Crystal; Space group; measured; Method; Remark; Result
In2LiPt; Cmcm; -; r2SCAN meta-GGA; -; "volumetric mass density 8.81 g/cc; cohesive energy per atom 3.56 eV per atom; electronic DOS g(EF) 0.316 per eV per atom"
Sn2GeSi; I-42d; -; HSE06 hybrid DFT; -; computed energy gap 0.59 eV
BrFHg4O2; C2; -; r²SCAN+D4; -; heat of formation -0.65 eV per atom
Ag4NiFe3O8; C2/m; -; r2SCAN meta-GGA; the magnetic order is undecided; magnetization M 0.24 Bohr magnetons per atom
Au6CaSi2; I4/mmm; -; r2SCAN meta-GGA; -; B0 118 GPa
Li2NiO4Pt; P2/m; -; HSE06 hybrid DFT; -; computed energy gap 2.86 eV
BCs4I3Se2; C2/m; -; r2SCAN meta-GGA; -; "volumetric mass density 3.40 g/cc; E_hull (compound itself excluded from the hull) 56 meV/atom; cohesive energy per atom 3.11 eV per atom"
Fe4Ge4Th3; I4/mmm; -; r2SCAN meta-GGA; -; "maximum magnetic moment on an individual atom 2.90 Bohr magnetons; Js 0.00 T; spin polarization ratio at the Fermi energy (absolute value) 0.0 %; energy of the lowest non-ferromagnetic order relative to the ferromagnetic state -12 meV per magnetic atom"
BCr2F3O3; P2/c; -; a test of r²SCAN+U's magnetic order (no splitting calculated); -; average altermagnetic spin splitting (HSE06) 0.000 eV
KClO4; Fmm2; KClO4 (Pnma): density 2520 kg/m³ (298 K); DFT (PBE); -; "volumetric mass density 2.06 g/cc; E_hull (compound itself excluded from the hull) 32 meV/atom; cohesive energy per atom 3.10 eV per atom"
AuNbTa2; P42/mmc; -; r2SCAN meta-GGA; the magnetic order is undecided; "maximum magnetic moment on an individual atom 0.12 Bohr magnetons; Js 0.06 T; spin polarization ratio at the Fermi energy (absolute value) 1 %; energy of the lowest non-ferromagnetic order relative to the ferromagnetic state 2 meV per magnetic atom"
ZnP2O6; C2; ZnP2O6 (amorphous): density 2.88 g/cm³ (melt-quenched glass); r2SCAN meta-GGA; -; "volumetric mass density 3.21 g/cc; E_hull (compound itself excluded from the hull) 16 meV/atom; cohesive energy per atom 5.01 eV per atom"